DFT results

formula	case	functional	remark	calculated energy band gap (counting any defect levels) [eV]
wurtzite AlN with 4.17% Ca and 2.08% Ta on the cation sublattice	zero external stress, random alloy modelled by one Al45Ca2TaN48 SQS	hybrid DFT (HSE06)	this method missed its lab check	4.08